DFT results

crystal & case & functional & remark & result \\
\hline
near-interface oxygen vacancy in a-HfO2/a-Al2O3 & 0.9 Å deep in a-HfO2, measured from interface 1 & TASK & one site in one model; the defect moves or rebonds away from this site; a lower structure may be missing; the same calculation in HSE06 missed its lab check & trap energy ET − EV for the +2/0 transition, with respect to the a-HfO2 valence band 3.74 eV \\
substitutional scandium (Sc_Hf) near the interface in an amorphous HfO2-on-SiO2 stack, both layers amorphous & z = 0.0 Å into a-HfO2 (z = 0 at interface 2), bonding neighbors: 7 O & HISS & one site in one model; a metastable level in HSE06; the glass itself may hold the carrier; the same calculation in HSE06 missed its lab check & trap energy ET − EV for the 0/-1 transition, with respect to the a-HfO2 valence band 0.92 eV \\